First-principles data

With rev-vdW-DF2, we obtain for RuF5 adsorbed on Ru(0001) precovered with 11.8 F per nm² (1.02 nm² cell) (remark: an adsorbed state may be short-lived) a shortest bond from adsorbate Ru to surface Ru of 2.49 Å, a d_min(F–Ru), adsorbate F to surface Ru of 2.07 Å and a maximum Ru-F bond length within the adsorbate of 2.01 Å.
Calculations on the reaction Si2H6(g) → Si2H5* + H* (dissociative adsorption; Si2H5 goes to the P atom and H to the Ge atom) at the two atoms of one dimer (bare Ge and bare P) on clean Ge(001)-2×1 (2.56 nm² cell) with rev-vdW-DF2//r2SCAN+rVV10 (remark: not checked against measurements) yield an adsorption energy before reaction, E(adsorbed) − E(separated) of -0.43 eV and a reaction energy relative to the separated reactants of -1.28 eV.
Calculations on Sb on Si's site in RuSi [Pm-3m] with r2SCAN yield a net Bader charge of antimony of 0.69 e, a Sb site moment, m(Sb) of 0 μB, a relaxation volume of 10.1 Å³, a shortest antimony-ruthenium distance of 2.59 Å and a shortest antimony-silicon distance of 2.98 Å.
With PBEsol, we obtain for In diffusion along the coincidence-site-lattice interface between Rh(111) and O-terminated α-quartz SiO2(0001) (coincidence-site match of 13:4 surface cells, θ = 13.9°, SiO2 strain -1.5%, -1.5%) (remark: the same calculation in r2SCAN missed its lab check; an idealized interface; metastable, as the host can rebuild around the defect; may depend on the cell's width) a Q ∥ [-101] (incl. any defect formation) of 2.71 eV, a Q ∥ [1-21] (incl. any defect formation) of 2.71 eV, an activation energy difference relative to bulk diffusion, along the easiest direction of -1.06 eV and a difference between grain-boundary and bulk activation energies plus segregation energy (lowest-barrier direction) of -2.41 eV.
With r2SCAN+rVV10, we obtain for the reaction O-H* + O-SnCl3* → (O)2SnCl2* + HCl (later ligand exchange; following O-H* + SnCl4 → O-SnCl3* + HCl; the grafted Sn is bonded to one O and one OH of the surface) on hydroxylated rutile SnO2(110), with 4.7 terminal OH and 4.7 bridging OH per nm² (1.29 nm² cell) (remark: sensitive to the slab's thickness) a Bader charge of the reacting O atom at the transition state of -1.25 e, a Bader charge of the reacting H atom at the transition state of 0.48 e, a Bader charge of the reacting Sn atom at the transition state of 2.27 e and a Bader charge of the reacting Cl atom at the transition state of -0.51 e.
Calculations on wz-Al0.67Sc0.33N alloyed with As at an anion fraction of 8.33% (stress-free, Al32Sc16N44As4 SQS supercell, one configuration) with r2SCAN+rVV10 yield a crystallographic density of 3.531 g cm⁻³, an effective polar phonon frequency (⊥ c) of 557 cm-1 and an effective polar phonon frequency (∥ c) of 471 cm-1.
With r2SCAN+rVV10, we obtain for h-BN-like AlN with 33.3% Y substitution on the cation sublattice, layers constrained to be planar (pinned to the wurtzite polymorph's (0001) surface mesh, biaxial in-plane strain of -3%, cation disorder from a single Al32Y16N48 SQS) (remark: not checked against measurements) a unit-cell dimension a of 3.245 Å and a lattice parameter c of 5.703 Å.
With harmonic transition-state theory on optB88-vdW//rev-vdW-DF2, we obtain for the reaction Ir(MeCp)(cod)* + O* → Ir(cyclo[C(CH2)CHCHCHCH])(cod)* + OH* on Ir(111) (cod: 1,5-cyclooctadiene) (remark: the same calculation in rev-vdW-DF2 missed its lab check on barriers; an adsorbate's ring lies on the surface, and has nearly left its metal) a lg(k_rev/s⁻¹) at 300 °C, site-normalised, unit coverages of -16.3.
With r2SCAN, we obtain for Ga1 P1(10-10) surface [P63mc, no. 186] (WZ, relaxed 1×1 slab, 20.0 Å thick, layer spacing at cut 2.22 Å, both faces Ga–P terminated, Ga at 1.22 Å below the outermost atom) a z − z_bulk (z along the outward surface normal) of 0.09 Å, a magnitude of the lateral shift from the unrelaxed bulk position of 0.08 Å, a q_Bader of 0.89 e and a shortest gallium-phosphorus distance of 2.356 Å.
With harmonic transition-state theory on RPBE//rev-vdW-DF2, we obtain for the dissociation of adsorbed Al(CH3)3 into adsorbed Al(CH3)2 and CH3 on Al-terminated Al3Ta(110) with 7.2 preadsorbed Br atoms per nm² (1.4 nm² surface supercell) (remark: the layer has a lower arrangement that the search missed; the surface itself rearranges; counts from the reactant's rearranged layer; may include a further rebuilding of the surface; any barrier to entering the layer is left out) a log10(reaction probability per collision from the gas) at 300 °C, site blocking by the layer ignored of -14.3.
With HSE06 on r2SCAN geometries, we obtain for an O atom (bonded to 1 In, 2 Ga and 1 Zn; 2.67 Å from the defect) at an O vacancy with one H 2.9 Å away (charge -1; as H on metal; the missing O was bonded to 2 In, 1 Ga and 1 Zn; the metals nearest to the vacant site are Ga at 1.4 Å, In at 2.0 Å, In at 2.2 Å, Zn at 2.4 Å and Ga at 3.2 Å) in amorphous 3:1:1 indium-gallium-zinc oxide (remark: such values missed their lab check; a learned potential made the glass; the structure isn't a minimum in HSE06; it may ionize in a larger cell; metals trap two of the electrons, and in HSE06 such forms are almost never as stable as charge +1; the sign means little, as η is near 1) a ¹⁷O C_Q of -3.02 MHz.
Calculations on an O atom (bonded to 4 Zn; 2.61 Å from the defect) at an O vacancy with one H 2.6 Å away (charge +1; as H on metal; the missing O was bonded to 1 In and 3 Zn; the metals nearest to the vacant site are Zn at 2.4 Å, Zn at 2.6 Å, Zn at 2.7 Å, In at 2.9 Å and Zn at 3.1 Å) in a-In-Zn-O (cation ratio In:Zn = 1:5) with r2SCAN (remark: such values missed their lab check; a learned potential made the glass; includes a lasting rearrangement of the glass) yield a ¹⁷O C_Q of -2.58 MHz and an asymmetry parameter η of the electric field gradient tensor of 0.66.
With DD-PBE0 on HSE06 geometries, we obtain for Hg on Si's site in β-Si3N4 [P63/m] (charge -1, spin 1/2, about Cs symmetry, nucleus: Si with 4 N at 1.68 to 1.74 Å, 1.68 Å from the atom with the most spin) (remark: the isotropic part lacks core polarization) a ²⁹Si isotropic hyperfine coupling constant of 18.2 MHz and an axial component b of the ²⁹Si hyperfine tensor (A∥ = a + 2b) of -1.71 MHz.
With HSE06 ΔSCF on r2SCAN geometries, we obtain for an In atom (with a share of the trapped electrons; neighbours O at 2.02, 2.06 and 2.16 Å; nearest metal Zn at 2.70 Å; 1.62 Å from the defect) at an O vacancy (charge 0; the missing O was bonded to 1 In, 1 Ga and 1 Zn; nearest metals Ga at 1.6 Å, In at 1.6 Å, Zn at 2.0 Å, In at 3.3 Å and Zn at 3.4 Å) in amorphous 2:1:2 indium-gallium-zinc oxide (remark: not checked against measurements; a learned potential made the glass) an In 3d core-level shift (CLS) from the mean In binding energy in the pristine film of 0.00 eV.
With r2SCAN ΔSCF on r2SCAN+rVV10 geometries, we obtain for an N atom (bonded to 2 C and Si; accepting an H bond from O) of intact adsorbed SiH2(NEt2)2 on hydroxylated monoclinic ZrO2(-111) surface (4.5 bridging OH/nm²) (at a coverage of 0.75/nm²) (remark: not checked against measurements; a bond of the surface opens) a core-level N 1s binding-energy shift relative to N bonded to 2 C and Si in gaseous SiH2(NEt2)2 of -0.67 eV, an initial-state part of the N 1s shift (relative to N bonded to 2 C and Si in gaseous SiH2(NEt2)2) of 0.64 eV and a final-state (screening) part of the N 1s shift (relative to N bonded to 2 C and Si in gaseous SiH2(NEt2)2) of -1.31 eV.
With PBEsol on HSE06 geometries, we obtain for vanadium incorporated on the Ge sublattice in rutile GeO2 [P42/mnm, no. 136] (charge -1, spin 1, about D2h symmetry, nucleus: Ge with 6 O at 1.84 to 1.92 Å, 3.44 Å from the atom with the most spin, mean of 4 alike) (remark: the isotropic part lacks core polarization) an isotropic component of the germanium-73 hyperfine tensor of -9.00 MHz and a ⁷³Ge axial hyperfine parameter b (defined by A∥ = a + 2b) of -0.16 MHz.
Calculations on the gas-phase abstraction Cu(P(CH3)3)(acac) + H → Cu(P(CH2)(CH3)2)(acac) + H2 (acac: acetylacetonate) with ωB97X-D3(BJ) yield a reacting C-H bond length in reactant 1 of 1.10 Å, a C-H Mayer BO (reacting bond, reactant 1) of 0.94, a q_Hirshfeld(Cu) in the first reactant of 0.29 e and a partial charge on the reacting carbon atom of the first reactant (Hirshfeld) of -0.17 e.
Calculations on Pd incorporated on the Si sublattice (Pd_Si) in 4H-SiC (4H polytype, charge 0, spin 1, on the hexagonal site of Si, about Cs symmetry, nucleus: Pd with 4 C at 2.03 to 2.10 Å, part of the defect and with the most spin) with DD-PBE0 on HSE06 geometries (remark: the ground state is unsure) yield an integrated spin magnetization in the atom's Voronoi volume of 0.584 electrons.
With rev-vdW-DF2, we obtain for atomic Al adsorbed on Al/Co-terminated CoAl(110) precovered with 6.6 O per nm² (0.91 nm² surface supercell) (remark: this method missed its lab check on clean surfaces) a ΔE_f (reference: Al(s)) of -0.93 eV and a ΔΔE_ads vs. clean surface (positive = weaker binding) of -0.37 eV.
Calculations on one Ar atom in a-CaMgSi2O6 (most stable site in a single supercell, center 2.59 Å from the nearest unperturbed host atom, shortest guest–host distance d(Ar–O) = 2.83 Å) with r2SCAN+rVV10 (remark: not checked against measurements; a learned potential made the glass) yield a dissolution energy (referenced to the free gas, negative if favorable) of 0.28 eV and a zero-point energy correction to the solution energy of 0.03 eV.
With r2SCAN, we obtain for interstitial H near the interface of SiO2 on the polar faces of Al0.25Ga0.75N (2.4 Å into the amorphous SiO2 from interface 1, the metal face, (0001), of Al0.25Ga0.75N against SiO2, bonded to 1 O at charge +1, bonded to 1 Al + 1 Si at charge -1) (remark: one site in one model; the H stays a proton, with its electrons on the stack's own atoms; its depth differs with its charge; the same calculation in HSE06 missed its lab check) a defect effective U parameter centered on charge state 0 of -2.13 eV.
With HSE06, we obtain for the N self-interstitial adjacent to Sc incorporated on the Ga sublattice (N_i–Sc_Ga) in hexagonal GaN (charge +1, spin 1, about Cs symmetry, nucleus: N with 1 N at 1.26 Å, 2 Ga at 1.98 Å and 1 Sc at 2.59 Å, part of the defect, 1.26 Å from the atom with the most spin) an a_iso(¹⁴N) of 11.2 MHz, an axial part b of the ¹⁴N hyperfine interaction (A∥ = a_iso + 2b) of 10.3 MHz, a ¹⁴N nuclear quadrupole coupling constant of 0.62 MHz, a η_Q of 0.25, an integrated spin magnetization in the atom's Voronoi volume of 0.731 electrons and a spin-up minus spin-down s occupation in the atom's PAW sphere of 0.016 electrons.
With ωB97X-D3(BJ), we obtain for an intermediate in the gas-phase ligand metathesis W(CH3)6 + Zn(C2H5)2 → W(C2H5)(CH3)5 + Zn(C2H5)(CH3) (in the singlet state, with the new bonds and those yet to be cleaved) a r(W–C) of the scissile bond of 2.35 Å, a tungsten-carbon bond order from Mayer analysis for the bond that the reaction breaks of 0.75, a r(Zn–C) of the scissile bond of 2.18 Å, a zinc-carbon bond order from Mayer analysis for the bond that the reaction breaks of 0.35, a r_W–C (bond formed during the reaction) of 2.42 Å and a W–C Mayer BO (bond made in the reaction) of 0.66.
With DD-r2SCAN, we obtain for an O vacancy defect adjacent to Hf incorporated on the In sublattice (Vac_O–Hf_In) in bixbyite In2O3 [Ia-3, no. 206] (indium site having 6 oxygen neighbours, mean distance 2.19 Å, excess of spin-up over spin-down worth 0 μB at charge +3 and 1 μB at charge +2) (remark: the pair isn't bound at some charges) a ΔQ (+3/+2) of 3.24 amu^½ Å and a max. atomic displacement, +3/+2 of 0.20 Å.
Calculations on an O atom (bonded to 2 Ga and 1 Zn at 1.84 to 1.97 Å) in a-Ga-Zn-O (cation ratio Ga:Zn = 1:2) (defect-free, melt-quenched sample 6) with r2SCAN with semicore states (remark: such values missed their lab check; a learned potential made the glass) yield a ¹⁷O C_Q of 5.72 MHz.
Calculations on Si at the Rh/β-Si3N4 coincidence phase boundary, (111) plane of Rh against (0001) plane of β-Si3N4 (Γ = 1/1.56 atoms/nm², 25:3 interface supercell, twisted by 30°, Si3N4 lattice strained 2% and 2%) with RPBE (remark: the same calculation in r2SCAN missed its lab check; an idealized interface, with no sites tried inside the Si3N4; the fracture surfaces are metastable; includes a transfer of charge that parted faces wouldn't have) yield a solute-induced change in the work of separation per solute atom in the Rice-Wang model, solute on the Si3N4 side after fracture (negative = embrittling) of 1.96 eV.
With PW6B95-D3(BJ)//ωB97X-D3(BJ), we obtain for the vapor-phase conversion of SiHCl3 and GeH3 into SiHCl2 and GeH3Cl by an abstraction mechanism (remark: the same calculation in ωB97M-V missed its lab check on activation energies) an enthalpy of the doublet transition state relative to the separated reactants at 298 K of 74.8 kJ/mol.
With r2SCAN, we obtain for Al on Zn's site next to interstitial O in InGaZnO4 [P2/m] (with its cations ordered, net spin 1 μB at charge 0 and 0 μB at charge -1) (remark: one charge is never the lowest (negative U); this method missed its lab check) a transition level ε(1−/0) measured from the VBM of 0.98 eV and a transition level ε(1−/0) measured down from the CBM of 0.81 eV.
With rev-vdW-DF2, we obtain for the band of the bend of OH bonded to Si (mixed with the Si-O stretch of OH bonded to Si; motion of the slab's own bonds; 2 modes per cell) at the reacting site before the step O-H* + HfCp(NMe2)3 → O-Hf(C5H5)(NMe2)2* + HNMe2 on OH-terminated α-cristobalite SiO2(101) with 4.9 single Si-OH groups per nm² (1.6 nm² supercell) (remark: such values missed their lab check in r2SCAN+rVV10) an intensity-weighted band centre (harmonic) of 976 cm-1.
With r2SCAN ΔSCF on r2SCAN+rVV10 geometries, we obtain for a surface Al atom (bonded to 5 O; 2.5 Å below the adsorbate-free surface's top heavy atom) beside intact adsorbed RuCp2 on bare a-Al2O3 surface (at a coverage of 0.90/nm²) (remark: its lab check passed, but had no case like this; one small patch, and a learned potential made the glass; its calibration, in a metal, may not carry over; a bond of the surface opens) an Al 2p3/2 binding energy (referenced to the vacuum level of the adsorbate-free surface, calibrated to one measured line) of 80.18 eV.
With HISS, we obtain for a Si vacancy with added 2 H near the interface of SiO2 on the polar faces of 4H-SiC (d = 0.7 Å into 4H-SiC, interface 1: SiO2/Si-face 4H-SiC(0001)) (remark: one site in one model; one charge is only metastable; the passivant doesn't stay bonded at the defect; the defect moves or rebonds away from this site; includes a wider rearrangement of the stack; its depth differs with its charge; a broken-symmetry spin state; the same calculation in HSE06 missed its lab check) a (+2/0) charge transition level above the VBM of 4H-SiC of -0.41 eV.
With r2SCAN, we obtain for Mo substituting for Ni at the Σ5 (310)[001] symmetric tilt grain boundary in CsCl-type NiAl (substituting on the most open Ni site, one solute atom per 0.78 nm²) (remark: not checked against measurements) an energy change on moving the solute from a substitutional site in bulk NiAl to the segregation site of -1.14 eV.